## orthorhombic ordered ScP0.25As0.75 (space group Cmmm), uniaxial [010] strain of +3%, laterally clamped
HSE06 hybrid DFT results
density of states within about 0.2 eV of the Fermi level: 0.077 states/eV per atom
energy relative to the unstrained cell: 10.42 meV/atom
uniaxial stress, positive in tension: 5.257 GPa

## orthorhombic W5HfTa2 (space group Pmm2)
r2SCAN meta-GGA results
formation energy: 0.15 eV/atom

## Cu4Ag4Ge (space group I4/mmm)
vdW-DF-cx results
formation energy: 0.12 eV/atom

## BaZnCu (space group P-6m2)
HSE06 hybrid DFT results
density of states within about 0.2 eV of the Fermi level: 0.546 states/eV per atom
mean Fermi velocity: 6.242 10⁵ m/s

## tetragonal RhB (space group I4/mmm)
HSE06 hybrid DFT results
computed band gap: 0.00 eV

## tetragonal NiCuLaP2 (space group I-4m2)
r2SCAN meta-GGA results
formation energy: -0.94 eV/atom

## tetragonal CuAgAu (space group I4mm)
PET-OMAD-S (machine-learned potential) results
volume: 15.0 Å³/atom

## orthorhombic CuNiC4N4 (space group Cmcm)
rVV10 results
net magnetic moment: 0.10 μB/atom

## Ti4N3O (space group Cmmm)
HSE06 hybrid DFT results
formation energy: -2.03 eV/atom

## hexagonal Al2Pd (space group P-62m)
PET-OMAD-S (machine-learned potential) results
formation energy: -0.64 eV/atom

## tetragonal CuNiZrSi2 (space group I-4m2)
r²SCAN+rVV10 results
density of states within about 0.2 eV of the Fermi level: 0.259 states/eV per atom

## tetragonal SnAu2Ag2Sb (space group P4mm)
MACE-MPA-0 (machine-learned potential) results
lowest optical phonon at the zone centre (negative if imaginary): 37.29 cm⁻¹

## tetragonal TlCs4Br5 (space group I4), (001) biaxial strain, ε = -0.5%
LAK results
computed smallest direct gap: 4.284 eV

## tetragonal BiMgNaO4 (space group I-4), under 20 GPa pressure
M08-HX results
computed band gap: 4.97 eV

## trigonal AlAsSiSe (space group P3m1)
PBEsol+D3(BJ) results
computed smallest direct gap: 1.227 eV

## rhombohedral ordered Mg0.2Zn0.8S0.2Se0.8 (space group R3m)
DFT-LDA results
hole mass (harmonic mean over directions): 0.326 m_e

## tetragonal Al2ZnSc3 (space group P4/mmm), (110) biaxial strain, ε = -1.5%
HSE06 hybrid DFT results
volume: 18.6 Å³/atom

## Nb10CoRh (space group C2/m)
rVV10 results
density of states within about 0.4 eV of the Fermi level: 0.918 states/eV per atom

## trigonal W5Ta4 (space group P-3m1)
GGA-PBEsol results
formation energy: -0.11 eV/atom

## triclinic ordered BaGaTa0.5Nb0.5O5 (space group P-1), (001) biaxial strain, ε = +1.2%
r2SCAN meta-GGA results
energy relative to the unstrained cell: 1.855 meV/atom
mean in-plane stress, positive in tension: 1.710 GPa

## rhombohedral Fe3Ti2P2 (space group R3m)
r²SCAN0+SOC results
computed smallest direct gap: 2.881 eV

## monoclinic NiCo2Si3P6 (space group C2), (010) biaxial strain, ε = +2.4%
SevenNet-0 (machine-learned potential) results
remark: doubtful: it relaxed to a cell whose proportions differ from the given one's by over 8%
energy relative to the unstrained cell: 8.137 meV/atom
mean in-plane stress, positive in tension: 3.603 GPa

## hexagonal SnAuLa (space group P6_3mc), (0001) biaxial strain, ε = -1%
GGA-PBEsol results
remark: without LO-TO splitting
highest zone-center phonon frequency: 162 cm-1

## hexagonal CuPdBa2Sb2 (space group P-6m2)
GGA-PBEsol results
resistivity times mean free path, ρλ (in the basal plane): 23.09 10⁻¹⁶ Ω m²
resistivity times mean free path, ρλ (along c): 4684 10⁻¹⁶ Ω m²
Poisson's ratio (Hill average): 0.283
longitudinal speed of sound in a polycrystal: 3.702 km/s
transverse speed of sound in a polycrystal: 2.038 km/s
elastic Debye temperature: 221.1 K

## rhombohedral In4PBiSb2 (space group R3m)
r2SCAN meta-GGA results
formation energy: -0.18 eV/atom

## hexagonal In5Ba (space group P6/mmm)
OFR2 results
formation energy: -0.33 eV/atom

## rhombohedral Al3Y (space group R-3m)
r2SCAN meta-GGA results
density of states within about 0.4 eV of the Fermi level: 0.296 states/eV per atom
shear modulus (Hill average): 70.50 GPa
Young's modulus (Hill average): 164.7 GPa
elastic constant C11: 177.1 GPa
elastic constant C12: 35.32 GPa
elastic constant C13: 34.84 GPa

## orthorhombic In3AuCu2Pd3Hf3 (space group Imm2)
HSE06 hybrid DFT results
formation energy: -0.59 eV/atom

## tetragonal TaKAs2 (space group I-42d), (001)-plane biaxial strain: +1.6%, cell clamped out of plane
PET-OMat-S (machine-learned potential) results
energy relative to the unstrained cell: 3.042 meV/atom
mean in-plane stress, positive in tension: 0.828 GPa

## orthorhombic ordered Sn0.25Si0.75 (space group Imm2), uniaxially strained by +1.6% along [001]
HSE06 hybrid DFT results
longest distance from Si to its first shell of neighbours: 2.579 Å
mean transverse strain: -0.307 %

## monoclinic ordered Cd0.25Mg0.75S0.5Te0.5 (space group Pm), (001) biaxial strain, ε = -1.5%
PET-MAD-S 1.6 (machine-learned potential) results
energy relative to the unstrained cell: 3.204 meV/atom
mean in-plane stress, positive in tension: -1.253 GPa

## tetragonal SrCs2Cl4 (space group I4/mmm)
r2SCAN meta-GGA results
hole mass (harmonic mean over directions): 3.374 m_e